Within r2SCAN with HSE06 band edges, the V_{O} defect in hexagonal GaInO3 (Wyckoff position 4f (1/3, 2/3, 0.09), most favorable growth conditions for the defect) is found to have an energy of defect formation with the Fermi level at the gap centre of -1.16 eV. Within r2SCAN with HSE06 band edges, the V_{O} defect in Ca3SbBO3 [P63/mmc] (at the allowed chemical potentials that minimize its formation energy) is found to have an energy of defect formation with the Fermi level at the gap centre of 1.59 eV. Within r2SCAN with HSE06 band edges, interstitial H in La3CuGeS7 [P63] (in the growth that favours it most) is found to have an energy of defect formation with the Fermi level at the gap centre of 1.69 eV. The La_{Pt} defect in PtMgLa2O6 [P21/c] (at the allowed chemical potentials that minimize its formation energy) was studied in r2SCAN with HSE06 band edges (remark: further charges may be stable), where its energy of defect formation with the Fermi level at the gap centre equals 2.28 eV. Within r2SCAN+rVV10 with HSE06 band edges, the Al_{Mg} defect in Mg2SrAs2 [P-3m1] (at the allowed chemical potentials that minimize its formation energy) (remark: further charges may be stable) is found to have an energy of defect formation with the Fermi level at the gap centre of -0.03 eV. Within r2SCAN with HSE06 band edges, the V_{Mg} defect in BaMg3C4O12 [R32] (at the allowed chemical potentials that minimize its formation energy) (remark: further charges may be stable) is found to have an energy of defect formation with the Fermi level at the gap centre of -0.36 eV. The Co_{Mg} defect in Sn2MgO3 [Pnma] (at the allowed chemical potentials that minimize its formation energy) was studied in r2SCAN with HSE06 band edges, where its energy of defect formation with the Fermi level at the gap centre equals 0.57 eV. Within r2SCAN with HSE06 band edges, the Cu_{Ni} defect in lapieite (NiCuSbS3) (at the allowed chemical potentials that minimize its formation energy) (remark: further charges may be stable) is found to have an energy of defect formation with the Fermi level at the gap centre of 0.41 eV. The V_{Zn} defect in Zn4TeSe3 [P-43m] (at the allowed chemical potentials that minimize its formation energy) was studied in r2SCAN+rVV10 with HSE06 band edges (remark: further charges may be stable), where its energy of defect formation with the Fermi level at the gap centre equals 1.29 eV. Within r2SCAN with HSE06 band edges, C on As's site in BeZnSi2As4 [I-4] (in the growth that favours it most) is found to have an energy of defect formation with the Fermi level at the gap centre of 1.63 eV. Within r2SCAN with HSE06 band edges, the Li_{Sr} defect in SrZr4As6O24 [R-3] (at the allowed chemical potentials that minimize its formation energy) is found to have an energy of defect formation with the Fermi level at the gap centre of 0.21 eV. N on S's site in 1T-TiS2 [P-3m1] (in the growth that favours it most) was studied in r2SCAN+rVV10 with HSE06 band edges, where its energy of defect formation with the Fermi level at the gap centre equals 1.10 eV. Within r2SCAN with HSE06 band edges, the V_{Ba} defect in Ba2MgB2O6 [R-3m] (at the allowed chemical potentials that minimize its formation energy) (remark: further charges may be stable) is found to have an energy of defect formation with the Fermi level at the gap centre of -1.50 eV. Zn vacancy in MgZn3O4 [Cm] (site 2a at 0.5 0 0.49, in the growth that favours it most) was studied in r2SCAN with HSE06 band edges (remark: further charges may be stable), where its energy of defect formation with the Fermi level at the gap centre equals 3.75 eV. Within r2SCAN with HSE06 band edges, the O_{i} defect in SnHfO4 [Cmmm] (at the allowed chemical potentials that minimize its formation energy) (remark: further charges may be stable) is found to have an energy of defect formation with the Fermi level at the gap centre of 3.17 eV. The Cl_{i} defect in DyNa3Cl6 [P21/c] (at the allowed chemical potentials that minimize its formation energy) was studied in r2SCAN+rVV10 with HSE06 band edges (remark: further charges may be stable), where its energy of defect formation with the Fermi level at the gap centre equals 0.51 eV.